DFT results

Formula & Case & Method & Remark & Result \\
\hline
SiO$_{2}$/Si(001) structure after nitridation & Si atom (bonded to 1 O at 1.64 Å, 1 N at 1.74 Å and 2 Si at 2.34 to 2.36 Å; bonded to the added O; 1.2 Å into the Si from the interface) at a regular Si-Si bond with added O (charge 0; 1.1 Å into the Si from the interface) in a stack & PBEsol ΔSCF on HSE06 geometries & atoms' shifts narrowly missed their lab check; one small model of the interface; the frozen core made Si's shifts 12% too large in test molecules & BE(Si 2p) − mean BE(Si 2p inside defect-free Si) 1.29 eV; Si 2p core-level shift in the initial-state approximation, relative to the average for atoms inside the silicon in the absence of the defect 0.71 eV; Si 2p BE shift due to core-hole screening, relative to the mean line inside the Si in the absence of the defect 0.58 eV \\
SiO$_{2}$ on a 4H-SiC(11-20) substrate & Si atom (bonded to 2 O at 1.62 to 1.79 Å and 2 C at 1.82 to 1.83 Å; 1.7 Å from the defect's centre; 0.8 Å into the 4H-SiC from the interface) at a C vacancy (charge +2; 0.8 Å into the 4H-SiC from the interface) in a stack & r2SCAN ΔSCF on HSE06 geometries & atoms' shifts narrowly missed their lab check; one small model of the interface; atoms move off their sites; the frozen core made Si's shifts 12% too large in test molecules & Si 2p chemical shift relative to the same atom in the absence of the defect 2.43 eV \\